First-principles data

Within r2SCAN+rVV10 shifted to the HSE06 gap, PaO2Cl [Cmcm] is found to have a n(0) of 2.01, an electronic part of the relative permittivity (εel) of 4.05, a real refractive index (589 nm) of 2.07, a Δn (long-wavelength limit) of 0.103, an optical anisotropy Δn (589 nm) of 0.114 and an Abbe's number of 26.